vdW-DF2 run on rhombohedral Ir3Sc4 [R-3m], -1% [11-20] uniaxial strain finished: density of states N(E) averaged over approximately E_F ± 0.2 eV = 0.552 states/eV per atom
DFT (r2SCAN) run on tetragonal Pd2PtW [I4/mmm], (001) biaxial strain, ε = +3% finished: density of states N(E) averaged over approximately E_F ± 0.2 eV = 0.648 states/eV per atom, mean magnitude of the group velocity on the Fermi surface = 4.316 10⁵ m/s, E_strain = 29.59 meV/atom, average in-plane stress (tensile positive) = 9.644 GPa
MGGAC run on rhombohedral CSi8Sn [R3m] finished: density of states N(E) averaged over approximately E_F ± 0.2 eV = 0.093 states/eV per atom
DFT (PBEsol) run on tetragonal PdSc2Zr [P4/mmm], (001) biaxial strain, ε = -1% (remark: doubtful: the average over energy may be far from the value at the Fermi level itself, and can even change the other way) finished: density of states N(E) averaged over approximately E_F ± 0.2 eV = 1.125 states/eV per atom
DFT (PBEsol) run on In2CoNiBi2 [R3m] finished: density of states N(E) averaged over approximately E_F ± 0.2 eV = 0.498 states/eV per atom
DFT (PBEsol) run on tetragonal Al2GaLaZn [I4mm], at the lattice parameters of LaZnAl2Si (remark: doubtful) finished: density of states N(E) averaged over approximately E_F ± 0.2 eV = 0.323 states/eV per atom
r2SCAN+rVV10 run on CrOs3 [Pmmn] finished: density of states N(E) averaged over approximately E_F ± 0.2 eV = 0.761 states/eV per atom
vdW-DF3-opt2 run on ScPtAlGe [Cmcm] finished: density of states N(E) averaged over approximately E_F ± 0.2 eV = 0.354 states/eV per atom
DFT (PBEsol) run on tetragonal LaNSc2Zn [P4/mmm] finished: density of states N(E) averaged over approximately E_F ± 0.2 eV = 0.851 states/eV per atom, G_Hill = 51.59 GPa, Hill-averaged Young's modulus = 130.0 GPa, second-order elastic constant C11 = 167.9 GPa, second-order elastic constant C12 = 76.06 GPa, second-order elastic constant C13 = 32.75 GPa
DFT (LDA) run on orthorhombic GaIn2P3 [Immm], at the lattice parameters of In2GaAs3 finished: density of states N(E) averaged over approximately E_F ± 0.2 eV = 0.633 states/eV per atom
DFT (LDA) run on rhombohedral BiCsCuTl [R3m] finished: density of states N(E) averaged over approximately E_F ± 0.2 eV = 0.256 states/eV per atom, mean magnitude of the group velocity on the Fermi surface = 4.297 10⁵ m/s
MN12-L run on tetragonal NiPdSi2 [P4mm] finished: density of states N(E) averaged over approximately E_F ± 0.2 eV = 0.249 states/eV per atom, mean magnitude of the group velocity on the Fermi surface = 6.373 10⁵ m/s
DFT (PBEsol) run on hexagonal CrPt6Ta [P-6m2] (remark: doubtful: two programs disagree under PBEsol) finished: density of states N(E) averaged over approximately E_F ± 0.2 eV = 0.828 states/eV per atom
DFT (PBEsol) run on CaRh3Ge2 [P6/mmm] (remark: doubtful) finished: density of states N(E) averaged over approximately E_F ± 0.2 eV = 0.325 states/eV per atom
TASK run on tetragonal Co2Ga2IrMn2Pd [P-4m2], 4 GPa finished: density of states N(E) averaged over approximately E_F ± 0.2 eV = 0.382 states/eV per atom, spin polarization around the Fermi energy = -17.39 %, largest on-site spin moment = 3.777 μB
DFT (r2SCAN) run on Ta3Nb2C5 [Immm], +2.25% biaxial strain in the (010) plane, other dimensions held finished: density of states N(E) averaged over approximately E_F ± 0.2 eV = 0.344 states/eV per atom, E_strain = 28.40 meV/atom, average in-plane stress (tensile positive) = 16.94 GPa
DFT (r2SCAN) run on tetragonal Mn2NbNi4Ta [P4/mmm], uniaxial [001] strain of +1%, laterally clamped finished: density of states N(E) averaged over approximately E_F ± 0.2 eV = 0.649 states/eV per atom, spin polarization around the Fermi energy = -53.39 %, largest on-site spin moment = 3.061 μB, E_strain = 1.208 meV/atom, uniaxial stress σ (positive in tension) = 3.109 GPa
AM05 run on Au6CdBi [Pmm2] finished: density of states N(E) averaged over approximately E_F ± 0.2 eV = 0.236 states/eV per atom
DFT (r2SCAN) run on rhombohedral CGe3Si6 [R3m], (0001) biaxial strain, ε = +1% finished: density of states N(E) averaged over approximately E_F ± 0.2 eV = 0.043 states/eV per atom, E_strain = 2.476 meV/atom, average in-plane stress (tensile positive) = 2.110 GPa
DFT (LDA) run on monoclinic CrPTe3 [C2/m] finished: density of states N(E) averaged over approximately E_F ± 0.2 eV = 0.338 states/eV per atom, spin polarization around the Fermi energy = 4.45 %, largest on-site spin moment = 3.263 μB
PBEsol+SOC run on hexagonal BaCo2Ge [P6_3/mmc], 3 GPa finished: density of states N(E) averaged over approximately E_F ± 0.2 eV = 1.284 states/eV per atom, largest on-site spin moment = 0.727 μB, largest magnitude of the atomic orbital moment μ_L = 0.032 μB
DFT (PBEsol) run on rhombohedral Br6LiOs [R-3m], 1 GPa finished: density of states N(E) averaged over approximately E_F ± 0.2 eV = 0.960 states/eV per atom
LAK run on trigonal CoNb3Ni2Si3 [P3m1] (remark: doubtful: the average over energy may be far from the value at the Fermi level itself, and can even change the other way) finished: density of states N(E) averaged over approximately E_F ± 0.2 eV = 0.459 states/eV per atom
vdW-DF run on monoclinic Fe2Ni3Pd2 [C2/m] finished: density of states N(E) averaged over approximately E_F ± 0.2 eV = 0.946 states/eV per atom, spin polarization around the Fermi energy = -72.46 %, largest on-site spin moment = 2.876 μB
DFT (r2SCAN) run on hexagonal PbPt2Y [P6_3/mmc] finished: density of states N(E) averaged over approximately E_F ± 0.2 eV = 0.478 states/eV per atom
DFT (r2SCAN) run on trigonal Cu2PdTe6 [P-31m] finished: density of states N(E) averaged over approximately E_F ± 0.2 eV = 0.507 states/eV per atom
DFT (PBEsol) run on B27 titanium monosilicide, [001]–[010] shear strain: +6.75% finished: density of states N(E) averaged over approximately E_F ± 0.2 eV = 0.312 states/eV per atom, E_strain = 20.34 meV/atom, tangential stress = 6.585 GPa
DFT (PBEsol) run on tetragonal O4Sr2W [I4/mmm], (100) biaxial strain, ε = +3% finished: density of states N(E) averaged over approximately E_F ± 0.2 eV = 0.315 states/eV per atom, E_strain = 15.73 meV/atom, average in-plane stress (tensile positive) = 5.924 GPa
WC run on trigonal CuMg2 [P-3m1], at the lattice parameters of Al2Cu finished: density of states N(E) averaged over approximately E_F ± 0.2 eV = 0.322 states/eV per atom
DFT (PBEsol) run on trigonal As4CoNiV2 [P-3m1], at the lattice parameters of CoNiV2P4 finished: density of states N(E) averaged over approximately E_F ± 0.2 eV = 0.492 states/eV per atom
MS2 run on Ba2HfNbO6 [Fm-3m] finished: density of states N(E) averaged over approximately E_F ± 0.2 eV = 0.231 states/eV per atom
optB88-vdW+U+SOC run on hexagonal Fe2N6Y [P6/mmm] (remark: doubtful) finished: density of states N(E) averaged over approximately E_F ± 0.2 eV = 0.303 states/eV per atom